Formula & Case & Method & Remark & Permeation activation energy EP (maximum along the most favorable pathway through the glass, measured from the free gas) [eV] & Energy barrier for diffusion along the easiest path through the glass (highest point minus lowest-energy site) [eV] \\
\hline
a-SiO2 with a low mass density & one HCl molecule, single-cell bottleneck in a ring containing 10 silicon and 10 oxygen atoms, center-to-nearest-atom distance 2.72 Å in the pristine glass, closest approach 2.35 Å between H and O & r2SCAN on r2SCAN+rVV10 geometries & not checked against measurements; the glass is a bond-switching model & 0.08 & 0.28 \\